DFT results

We ran r2SCAN meta-GGA on fluorine at the Σ5 (001) twist grain boundary in face-centered cubic rhodium (1 solute atom per 0.72 nm²) (remark: not checked against measurements) and found that its free-surface segregation energy from a substitutional site in bulk Rh (negative if bound) (solute left where the cleavage finds it) is -3.47 eV.